Computed values

Cu<sub>2</sub>O(111) from a bare start, with 4.8 O per nm² substituted, each by 2 Cl, surface unit cell of 1.24 nm² / r2SCAN+rVV10 (remark: a rebuilt layer, which a real surface needn't reach; from a provisional projection) / mean ICOHP of the intact back bonds to Cu, O before the modification (surface Cu bonded to 1 Cl of the added atoms): -1.18 eV / mean ICOHP of the intact back bonds to Cu, O after the modification (surface Cu bonded to 1 Cl of the added atoms): -1.02 eV